First-principles data

Task: estimate the MS1 result for monoclinic HfTlS₂Cl(001) (P2₁/m, no. 11) (d_slab = 8.4 Å) (remark: doubtful: it includes the strain energy of another functional's geometry).
Answer: surface energy 0.08 J m-2

Q: What does HSE give for the (100) surface of RbNa2SbO4 (I-42m) (8.9 Å film)?
A: The surface energy is 0.51 J m-2.

Task: estimate the PET-OMat-S (machine-learned potential) result for tetragonal NbVO₄(100) (P4̄2₁m, no. 113) (d_slab = 7.0 Å).
Answer: surface energy 0.93 J m-2

Q: What does HSE give for trigonal GaFeCsF₆(112̄0) (P312, no. 149) (d_slab = 8.1 Å)?
A: The surface energy is 0.33 J m-2.

Task: estimate the HSE result for orthorhombic In₂Au₃Sb(010) (Cmcm, no. 63) (d_slab = 3.7 Å) (remark: doubtful: it includes the strain energy of another functional's geometry).
Answer: surface energy 0.51 J m-2

Task: estimate the r2SCAN+D3(BJ)-ATM result for the (11-20) surface of Mg2CdZn2Se5 (R3m) (8.2 Å film).
Answer: surface energy 0.52 J m-2

Task: estimate the HSEsol result for monoclinic Sb₅Se₅S₂(100) (C2/m, no. 12) (d_slab = 13.1 Å) (remark: doubtful: it includes the strain energy of another functional's geometry).
Answer: surface energy 0.18 J m-2

Q: What does r²SCAN give for hexagonal ordered BaZnSi₀.₅Sn₀.₅(112̄0) (P6̄m2, no. 187) (d_slab = 4.5 Å)?
A: The surface energy is 0.66 J m-2.

Task: estimate the SevenNet-0 (machine-learned potential) result for the (11-20) surface of NiAgCu4Al2 (R3m) (6.2 Å film).
Answer: surface energy 1.14 J m-2

Q: What does GGA-PBEsol give for rhombohedral CuSr(112̄0) (R3̄m, no. 166) (d_slab = 8.5 Å)?
A: The surface energy is 0.69 J m-2.

Task: estimate the rev-vdW-DF2 result for trigonal CoLiNa₂H₆(112̄0) (P3̄m1, no. 164) (d_slab = 10.0 Å) (remark: doubtful: it includes the strain energy of another functional's geometry).
Answer: surface energy 0.48 J m-2

Q: What does r2SCAN+SOC give for hexagonal CuKTe(112̄0) (P6₃/mmc, no. 194) (d_slab = 4.4 Å)?
A: The surface energy is 0.35 J m-2.

Task: estimate the WC result for the (101̄1) facet of trigonal tricalcium dinitride (Ca₃N₂) (P3̄m1, no. 164) (d_slab = 8.9 Å) (remark: doubtful: it includes the strain energy of another functional's geometry).
Answer: surface energy 0.73 J m-2

Task: estimate the GGA-PBEsol result for tetragonal Ru₃Ta₂La(110) (P4/mmm, no. 123) (d_slab = 8.9 Å).
Answer: surface energy 2.09 J m-2

Task: estimate the PBEsol+SOC result for orthorhombic PtU(001) (Cmcm, no. 63) (d_slab = 9.9 Å).
Answer: surface energy 1.70 J m-2

Task: estimate the r²SCAN result for monoclinic Ni₆CoHf₂(001) (C2/m, no. 12) (d_slab = 5.9 Å).
Answer: surface energy 2.41 J m-2

Task: estimate the r²SCAN result for rhombohedral ordered AlAs₀.₅Sb₀.₅(010) (R3̄m, no. 166) (d_slab = 3.8 Å).
Answer: surface energy 0.39 J m-2

Task: estimate the HSE result for the (11-20) surface of ZnGa4As4S (R3m) (7.9 Å film).
Answer: surface energy 0.61 J m-2

Q: What does PET-OMat-S (machine-learned potential) give for the (101) surface of CaLaCo4Ge4 (P4/mmm) (7.4 Å film)?
A: The surface energy is 1.30 J m-2.

Q: What does GAM give for hexagonal Fe₂BaH₆(101̄1) (P6/mmm, no. 191) (d_slab = 12.3 Å) (remark: doubtful: it includes the strain energy of another functional's geometry)?
A: The surface energy is 0.45 J m-2.

Q: What does DFT-LDA give for the (11-20) surface of TiCrAlC (P-6m2) (4.4 Å film) (remark: doubtful: it includes the strain energy of another functional's geometry)?
A: The surface energy is 2.71 J m-2.

Task: estimate the r2SCAN+SOC result for hexagonal MoHfSi(101̄0) (P6̄2m, no. 189) (d_slab = 18.2 Å) (remark: doubtful: it includes the strain energy of another functional's geometry).
Answer: surface energy 2.50 J m-2

Task: estimate the r²SCAN result for tetragonal CuAgLa₂(110) (P4/mmm, no. 123) (d_slab = 13.1 Å).
Answer: surface energy 0.83 J m-2

Q: What does AM05 give for monoclinic PtSeTe(010) (P2₁/m, no. 11) (d_slab = 3.9 Å) (remark: doubtful: it includes the strain energy of another functional's geometry)?
A: The surface energy is 0.72 J m-2.

Q: What does HSE give for the (100) surface of CrAsTe (Pca21) (9.4 Å film)?
A: The surface energy is 0.69 J m-2.

Task: estimate the r2SCAN+rVV10+SOC result for tetragonal BiPd₂Ca₂(100) (P4/mbm, no. 127) (d_slab = 3.9 Å).
Answer: surface energy 0.98 J m-2

Q: What does HSE give for the (010) surface of CaMg2S3 (Immm) (10.8 Å film)?
A: The surface energy is 0.38 J m-2.

Q: What does GGA-PBEsol give for orthorhombic CoLaSr(001) (Cmcm, no. 63) (d_slab = 5.9 Å)?
A: The surface energy is 0.56 J m-2.

Q: What does WC give for hexagonal GaAgV₄C₂(112̄0) (P6̄m2, no. 187) (d_slab = 7.2 Å) (remark: doubtful: it includes the strain energy of another functional's geometry)?
A: The surface energy is 2.98 J m-2.

Task: estimate the r²SCAN result for the (010) surface of BaCu2Te2 (Pnma) (8.8 Å film).
Answer: surface energy 0.45 J m-2

Task: estimate the HSE result for monoclinic Sn₂Au₃Pd₂(110) (C2/m, no. 12) (d_slab = 9.8 Å) (remark: doubtful: it includes the strain energy of another functional's geometry).
Answer: surface energy 0.85 J m-2

Task: estimate the HSE result for hexagonal ZnLaSi(112̄0) (P6̄m2, no. 187) (d_slab = 16.7 Å) (remark: doubtful: it includes the strain energy of another functional's geometry).
Answer: surface energy 1.35 J m-2